Simulation summary

Formula & Symmetry & System & Functional & Remark & Result \\
\hline
Al$_2$InP$_3$ & P3m1 & point defect $\mathrm{Vac_{P}}^{0}$ (next to 3 Al and 1 In), 24 atoms per supercell & HSE06 & doubtful & total spin moment m$_s$ of the cell 0.500 μ_B; maximum atom-resolved spin moment 0.035 μ_B \\
CuGaW2O8 & P2 & N substituting for O (site 3 of 4), 3.12% N & PBEsol & - & total spin moment m$_s$ of the cell 1 μ_B; maximum atom-resolved spin moment 0.250 μ_B \\
rock-salt strontium oxide & - & point defect $\mathrm{Ag_{Sr}}$, 6.25% Ag-doped & PBEsol & doubtful & total spin moment m$_s$ of the cell 1 μ_B; maximum atom-resolved spin moment 0.236 μ_B \\
Mo2S3Te & P3m1 & neutral S vacancy (site 3 of 3), 24-atom cell & HSEsol & doubtful & total spin moment m$_s$ of the cell 0.500 μ_B; maximum atom-resolved spin moment 0.141 μ_B \\
antifluorite dipotassium oxide & - & point defect $\mathrm{Cl_{O}}$, substitution level 1/8 & PBEsol & doubtful & total spin moment m$_s$ of the cell 0.109 μ_B; maximum atom-resolved spin moment 0.002 μ_B \\
t-hafnia & - & point defect $\mathrm{Li_{i}}^{0}$, 24 atoms per supercell & PBE & doubtful & total spin moment m$_s$ of the cell 0.276 μ_B; maximum atom-resolved spin moment 0.033 μ_B \\
Sc4InN5 & I4/mmm & Cd substituting for In, 1 in 5 & PBEsol & doubtful & total spin moment m$_s$ of the cell 0.408 μ_B; maximum atom-resolved spin moment 0.058 μ_B \\
AlGa$_2$N$_3$ & I-4m2 & point defect $\mathrm{Ge_{N}}$ (next to 4 Ga), substitution level 1/15 & PBEsol & - & total spin moment m$_s$ of the cell 0.998 μ_B; maximum atom-resolved spin moment 0.245 μ_B \\
ordered LiZnP$_{0.5}$As$_{0.5}$ & R3m & point defect $\mathrm{Vac_{Li}}^{0}$ (10-fold site), in-plane biaxial strain of +1.2%, (0001) orientation (pseudocubic {111}), 24-atom simulation cell & LDA+U & doubtful & total spin moment m$_s$ of the cell 0.002 μ_B; maximum atom-resolved spin moment 0.000 μ_B \\
In6SbAs2P3 & P31m & Pb substituting for In (next to 1 As and 3 P), 16.7% Pb & r2SCAN+rVV10 & doubtful & total spin moment m$_s$ of the cell 0.375 μ_B; maximum atom-resolved spin moment 0.053 μ_B \\
AlGa$_5$As$_5$Sb & P3m1 & point defect $\mathrm{Ge_{As}}$ (site 1 of 5), 20% Ge-doped & B3LYP & doubtful & total spin moment m$_s$ of the cell 0.250 μ_B; maximum atom-resolved spin moment 0.071 μ_B \\
Ag2O & P42/nnm & Pt substituting for Ag, under -0.8% of biaxial strain in the (001) plane, 1 in 16 & HSE06 & doubtful & total spin moment m$_s$ of the cell 0.998 μ_B \\